Computed values

Within PET-OMat-S (machine-learned potential), Ta2GaC [R3m] is found to have a lowest optical phonon at the zone centre (negative if imaginary) of 108.5 cm⁻¹.
Ag3Sb [Pmmn] was studied in PET-OMat-S (machine-learned potential), where its lowest optical phonon at the zone centre (negative if imaginary) equals 32.04 cm⁻¹.
ScAg4Al [F-43m] was studied in r2SCAN, where its lowest optical phonon at the zone centre (negative if imaginary) equals -47.07 cm⁻¹.
BaCaNi [P21/m] was studied in HSE06, where its lowest optical phonon at the zone centre (negative if imaginary) equals 50.14 cm⁻¹.